Simulation summary

| crystal | symmetry | method | result | expt. |
|---|---|---|---|---|
| AuGa | Pnma | PBEsol, Reuss's bound at 300 K | Reuss lower bound on the bulk modulus at T = 300 K from GGA-PBEsol 97 GPa | - |
| cubic Sc2TcZn | Fm-3m | r2SCAN meta-GGA | total magnetic moment per atom 0.00 μ_B/atom | - |
| monoclinic NaVO3 | Pc | r2SCAN meta-GGA | calculated density 3.58 g/cm3; energy relative to competing phases 65 meV/atom; E_coh 5.29 eV per atom | NaVO3 (β, metamunirite, Pnma): density = 2.877 g/cm³ (synthetic, specific gravity) |
| orthorhombic Ru2VGa | Cmcm | DFT (PBE) | formation energy per atom -0.43 eV per atom | - |
| monoclinic CaPa2N4 | P2/m | r²SCAN, of the electrons alone, at long wavelengths | refractive index 2.521; optical anisotropy Δn 0.648 | - |
| tetragonal CsCaSb | P4/nmm | r²SCAN+rVV10 | calculated density 3.83 g/cm3; energy relative to competing phases -113 meV/atom; E_coh 2.96 eV per atom | - |
| tetragonal LiBF4 | I-4 | r2SCAN meta-GGA | static k value 2.7 | - |
| orthorhombic Cs2HgS2 | Ibam | r²SCAN+rVV10 | total magnetic moment per atom 0.00 μ_B/atom | - |
| rhombohedral Y5IrTe4 | R-3m | r²SCAN+rVV10, from the optical spectrum | Drude plasma energy ħω_p 2.92 eV | - |
| orthorhombic InSnSeCl | Pmn21 | r2SCAN meta-GGA | hole effective mass in the heaviest direction 11.25 m_e; hole density-of-states effective mass 1.15 m_e; splitting between the top two valence bands at the VBM 0.28 eV; minimum splitting between the top two valence bands near the VBM 0.00 eV | - |
| monoclinic BiPtNbO5 | Pm | r²SCAN+rVV10 | minimum directional electron effective mass 0.30 m_e; maximum directional electron effective mass 10.3 m_e; electron DOS mass 1.83 m_e; energy of the next band above the CBM at the same k-point, relative to the CBM 0.14 eV; minimum energy separation to the next conduction band for states near the CBM 0.07 eV; mh* along the lightest direction 0.52 m_e | - |
| triclinic Zr11NbSbTe3 | P1 | r2SCAN meta-GGA | formation energy per atom -0.54 eV per atom | - |
| Pb2HgS2I2 | C2/m | derived from perturbation theory for the dielectric response (r²SCAN) | largest principal refractive index 2.71; mean Born dynamical charge on Pb 3.49 e | - |
| B20 PdAl | - | r2SCAN meta-GGA | spectral width of the hyperbolic region 0.00 eV; C*ab 12; L* 75; a* value 11; b* 4; minimum plasma energy over polarizations 4.24 eV | - |
| tetragonal Be4Al3B4 | I4/mmm | isotropic Eliashberg theory in PBEsol | Tc (isotropic Migdal–Eliashberg) 1.2 K | - |
| orthorhombic NaBi3O4I2 | Amm2 | HSE06 hybrid DFT | calculated energy band gap 2.68 eV | - |